M11 run on Al₂ScCNO (#166) (remark: doubtful: the k-mesh, or the interpolation on it, may be too coarse) finished: calculated band gap = 7.9 eV
HISS+SOC run on AlPd₂Ta (#123) finished: calculated band gap = 0.0 eV
LDA+U run on Ti₂HfO₆ (#5) finished: calculated band gap = 2.9 eV
HSE06 run on AlGa₂In₂As₅ (#119), +0.8% biaxial strain in the (001) plane finished: calculated band gap = 1.0 eV
rVV10 run on SbN₉ (#148), at 2 GPa finished: calculated band gap = 2.4 eV
HSE06 run on B1 strontium monoxide, -2.4% uniaxial strain along [111] finished: calculated band gap = 4.7 eV [observed: unstrained SrO (NaCl type, Fm-3m): band gap 6.0 eV (approximate)]
HSE06 run on Ga₂In₃N₄As (#160), +0.75% uniaxial strain along [0001] finished: calculated band gap = 0.0 eV
r2SCAN+SOC run on V₂LaSi₂C (#123) finished: calculated band gap = 0.0 eV
rSCAN run on NaCd2AlS4 (I-42m) finished: calculated band gap = 2.4 eV
HSE06 run on Nb3VFe4Sb4 (P-43m) finished: calculated band gap = 1.2 eV
PBEsol run on RhPdSc₂ (#123) finished: calculated band gap = 0.0 eV
PBEsol+DMFT run on beta-MnNi, +1.6% uniaxial strain along [110], other dimensions held finished: calculated band gap = 0.0 eV [observed: unstrained MnNi (L1_0, P4/mmm): band gap 0 eV (a metal, no gap)]